Q: What does r2SCAN on r2SCAN+rVV10 geometries give for a Mo atom (in Cl3Mo; bonded to 3 Cl, and to 3 Si of the surface) of reacted MoCl5 (split into Cl3Mo (on Si) and 2 × Cl (on Si)) on bare Si(100), with buckled dimers (p(2×2)) (coverage 0.85 per nm²) (remark: other products may be lower)?
A: The Bader charge of Mo (ground state) is 0.98 e, the Bader charge of Mo (with the core hole, counting its charge) is 0.64 e, the local spin moment of Mo (ground state) is 0.98 μB, the local spin moment of Mo (with the core hole) is 0.90 μB and the adsorbate's gain of Bader electrons with the core hole (which overstates the charge transfer) is 0.97.

Q: What does r2SCAN on r2SCAN+rVV10 geometries give for a Mo atom (in Cl2MoO2; bonded to 2 O and 2 Cl, and to Ge of the surface) of reacted MoO2Cl2 (inserted into a surface Ge-Ge bond) on Ge(100)-(2×1), with one H on each dimer atom (coverage 0.78 per nm²) (remark: other products may be lower)?
A: The Bader charge of Mo (ground state) is 2.17 e.

Task: estimate the r2SCAN on r2SCAN+rVV10 geometries result for a surface Mo atom (bonded to 10 Mo, and to O and Ti of the adsorbate; 0.1 Å above the adsorbate-free surface's top heavy atom; one of 2 alike) beside intact adsorbed Ti(OMe)4 on clean Mo(110) surface (coverage 0.89 per nm²).
Answer: Bader charge of Mo (ground state) 0.17 e and Bader charge of Mo (with the core hole, counting its charge) -0.27 e

Q: What does r²SCAN give for the Mo_In-V_In associate in c-indium(III) oxide (charge 0, on the In site with 6 O at 2.18 Å and the In site with 6 O at 2.13 to 2.23 Å, atom: Mo with 6 O at 1.78 to 2.19 Å, part of the defect)?
A: The Bader charge of Mo (ground state) is 2.77 e.

Task: estimate the r²SCAN result for interstitially incorporated Mo in amorphous Na2Si2O5 (charge 0, mean over cells) (remark: a learned potential made the glass; a saddle is unconfirmed).
Answer: Bader charge of Mo (at the transition state of migration) 1.00 e, net spin moment (at the transition state of migration) 2 μB, distance from Mo to its nearest atom (at the transition state of migration) 1.92 Å and strain energy of the glass (at the transition state of migration) 9.13 eV

Task: estimate the r2SCAN on r2SCAN+rVV10 geometries result for a Mo atom (in F4Mo; bonded to 4 F, and to 2 Ta of the surface) of reacted MoF6 (split into F4Mo (on Ta) and 2 × F (on Ta)) on bare Ta(110) (coverage 0.81 per nm²) (remark: other products may be lower).
Answer: Bader charge of Mo (ground state) 1.04 e, Bader charge of Mo (with the core hole, counting its charge) 0.72 e and adsorbate's gain of Bader electrons with the core hole (which overstates the charge transfer) 1.23

Q: What does r²SCAN give for interstitially incorporated Mo in amorphous Ge2As3Se5 (charge 0, mean over cells) (remark: a learned potential made the glass; charge or spin leaves the guest in some cells; a saddle is unconfirmed)?
A: The Bader charge of Mo (at the transition state of migration) is 0.98 e, the net spin moment (at the transition state of migration) is 1 μB, the distance from Mo to its nearest atom (at the transition state of migration) is 2.46 Å and the strain energy of the glass (at the transition state of migration) is 4.17 eV.

Q: What does r²SCAN give for the point defect Mo_V in VN (vanadium mononitride) (#187)?
A: The Bader charge of Mo is 1.47 e, the magnetic moment of Mo is 0 μB, the relaxation volume is 3.2 Å³, the shortest Mo-N distance is 2.08 Å and the shortest Mo-V distance is 2.66 Å.